Computed values

r2SCAN+rVV10 run on SiF4 adsorbed on θ-TaN(0001), with a full layer of NH in the places of the next N, coverage 1.12 per nm², intact (remark: an idealized termination) finished: shortest adsorbate-surface Si(ads)···H(surf) contact (non-bonded) = 3.04 Å, largest change in d(Si–F) from the free to the adsorbed molecule = 0.002 Å
r2SCAN+rVV10 run on SiH4 adsorbed on Ge(111), with one H on each top Ge atom, coverage 0.80 per nm², intact finished: shortest adsorbate-surface Si(ads)···H(surf) contact (non-bonded) = 3.00 Å, largest change in d(Si–H) from the free to the adsorbed molecule = 0.002 Å
r2SCAN+rVV10 run on SiH3(NiPr2)/β-Si3N4(0001) adsorption system with site densities of 6.0 per nm² for NH2 and 6.0 per nm² for NH, coverage 0.67 per nm², intact finished: shortest adsorbate-surface Si(ads)···H(surf) contact (non-bonded) = 2.85 Å, largest change in d(Si–N) from the free to the adsorbed molecule = 0.011 Å
r2SCAN+rVV10 run on SiH4 on the fully Si–CH3 terminated Si(111) surface, coverage 0.87 per nm², intact finished: shortest adsorbate-surface Si(ads)···H(surf) contact (non-bonded) = 3.06 Å, largest change in d(Si–H) from the free to the adsorbed molecule = 0.002 Å
r2SCAN+rVV10 run on SiH4 adsorbed on hydroxylated MgO(111), with 13.1 bridging OH per nm², coverage 1.09 per nm², intact finished: shortest adsorbate-surface Si(ads)···H(surf) contact (non-bonded) = 2.96 Å, largest change in d(Si–H) from the free to the adsorbed molecule = 0.002 Å
r2SCAN+rVV10 run on Si(nPr)(OMe)3 adsorbed on Si0.5Ge0.5(100)-(2×1), with one H on each dimer atom, coverage 0.41 per nm², intact (remark: one random arrangement of the alloy) finished: shortest adsorbate-surface Si(ads)···H(surf) contact (non-bonded) = 2.97 Å